First-principles data

| Crystal | Space group | Case | Functional | Remark | Average electron effective mass [m₀] |
|---|---|---|---|---|---|
| In4Al3GaS3Se5 | Pm | - | PBE+D3(BJ) | doubtful | 0.18 |
| ScBiSb₂Se₃Te₃ | Pm, #6 | - | revTPSS | doubtful | 0.40 |
| RbK₃Se₂Br₁₂ | P4̄m2, #115 | - | PBEsol+D3(BJ) | - | 0.39 |
| Hf2ZrTiN4Br4 | Fmm2 | - | LDA | doubtful | 0.44 |
| α-bismuth selenide | - | 2D slab, 3-layer | PBE+D3(BJ) | - | 0.10 |
| CdI2-type hafnium disulfide | - | 2D slab, 2-layer | r2SCAN | - | 0.45 |
| Zn₆Te₂SSe₃ | C2, #5 | - | PBEsol | - | 0.10 |
| SnSSe | - | sheet | LDA | - | 0.32 |
| BaSrZrTiO₆ | F4̄3m, #216 | - | PBEsol+U | - | 0.62 |
| AlSnN2Br | I-4m2 | - | PBEsol | - | 0.07 |
| CsTlP₂S₆ | Imm2, #44 | - | PBE | - | 0.75 |
| NaLiTaNbO₆ | R3, #146 | - | r2SCAN+rVV10 | doubtful | 2.21 |
| Ga₄TeSe₃ | Cm, #8 | - | r2SCAN+D3(BJ) | - | 0.17 |
| SiGeO4 | P63 | - | r2SCAN+rVV10 | - | 0.53 |
| Y₅InN₆ | C2/m, #12 | - | PBE | - | 0.29 |
| spinel Y₂CdSe₄ | Fd3̄m, #227 | - | r2SCAN+rVV10 | - | 0.20 |